{"formula": "tetragonal (P42/nmc) ZrO2 with Ba on 3.12% of the cation sites and compensating vacancies on 1.56% of the O sites", "case": "clamped to the polar phase's (111) plane at +3% biaxial strain, in its own lowest orientation, one quasi-random Zr31BaO63 cell", "xc": "r2SCAN+rVV10", "remark": "the tetragonal cell is distorted, and is tetragonal only on average", "mean Born effective charge of Ba [e]": 2.79, "mean Born effective charge of Zr [e]": 5.34, "mean Born effective charge of O [e]": -2.67}
{"formula": "O-deficient, Ba-doped monoclinic HfO2 (P21/c), 3.12% of cation sites holding Ba and 1.56% of O sites empty for charge neutrality", "case": "0% biaxial strain relative to the polar phase's (001) plane, lowest-energy orientation for this phase, one Hf31BaO63 SQS cell", "xc": "r2SCAN+rVV10", "mean Born effective charge of Ba [e]": 2.89, "mean Born effective charge of Hf [e]": 5.12, "mean Born effective charge of O [e]": -2.57}
{"formula": "tetragonal (P42/nmc) Hf0.5Zr0.5O2 with Ba on 3.12% of the cation sites and compensating vacancies on 1.56% of the O sites", "case": "clamped to the polar phase's (111) plane at +1% biaxial strain, in its own lowest orientation, one quasi-random Zr16Hf15BaO63 cell", "xc": "r2SCAN+rVV10", "remark": "the tetragonal cell is distorted, and is tetragonal only on average", "mean Born effective charge of Ba [e]": 2.81, "mean Born effective charge of Hf [e]": 5.27, "mean Born effective charge of Zr [e]": 5.34, "mean Born effective charge of O [e]": -2.66}